Computed values

RPA@PBEsol run on L12 MnNi3 (remark: doubtful: it includes the strain energy of another functional's geometry) finished: ΔH_f = -0.13 eV/atom
MACE-MPA-0 (machine-learned potential) run on Na2InNbO4 [I-42m] (remark: doubtful: it relaxed to a cell whose proportions differ from the given one's by over 8%) finished: ΔH_f = -2.01 eV/atom